1. intermetallic CoNi₃Pt₂(001) surface in P2/m, slab: large: RPBE adsorption energy of O by RPBE 1.20 eV
2. Cu2GeSe2S in Imm2, (010) surface: RPBE adsorption energy of O by RPBE 2.13 eV, adsorption energy of OOH by RPBE 4.40 eV, adsorption energy of O less that of OOH by RPBE -2.27 eV
3. antiperovskite Fe₃InN(100) surface in Pm-3m: RPBE adsorption energy of O by RPBE 0.21 eV, adsorption energy of CO by RPBE -1.47 eV, adsorption energy of O less that of CO by RPBE 1.69 eV
4. GaTi₄Se₄S₄(100) surface in F-43m: RPBE adsorption energy of O by RPBE 0.22 eV, adsorption energy of CO by RPBE -0.42 eV, adsorption energy of O less that of CO by RPBE 0.64 eV
5. intermetallic Cu₃₁Zn₆Ga₁₄(11-20) surface in R3m: RPBE (remark: relaxed again to a volume 8% larger than its try's) adsorption energy of O by RPBE 0.35 eV, adsorption energy of CO by RPBE -0.73 eV, adsorption energy of O less that of CO by RPBE 1.08 eV
6. intermetallic YPd₄HgCd(010) surface in Cmmm, slab: large: RPBE (remark: relaxed again to a volume 13% larger than its try's) adsorption energy of O by RPBE 1.98 eV
7. PtSbTe(100) surface in P2₁3, slab: large: RPBE adsorption energy of O by RPBE 1.60 eV, adsorption energy of CO by RPBE -0.32 eV, adsorption energy of O less that of CO by RPBE 1.92 eV
8. hafnium nitride Hf₃N₄ in I4/mmm, (100) slab: RPBE adsorption energy of O by RPBE 0.71 eV
9. Cu4As7TeO24 in C2, (001) surface, slab: large: RPBE (remark: relaxed again to a volume 10% larger than its try's) adsorption energy of O by RPBE 3.52 eV, adsorption energy of OOH by RPBE 3.82 eV, adsorption energy of O less that of OOH by RPBE -0.29 eV
10. intermetallic Fe₄Pt₃Au(101) surface in I4/mmm, slab: large: RPBE adsorption energy of O by RPBE 0.13 eV
11. A15 Mo3Pt in Pm-3n, slab: large: RPBE (remark: −1.55 eV and −2.06 eV on other faces) adsorption energy of O by RPBE -1.51 eV
12. lanthanum platinum silicide La₂Pt₆Si in R-3m, (0001) slab: RPBE (remark: relaxed again to a volume 9% larger than its try's) adsorption energy of O by RPBE 1.38 eV, adsorption energy of CO by RPBE -0.60 eV, adsorption energy of O less that of CO by RPBE 1.98 eV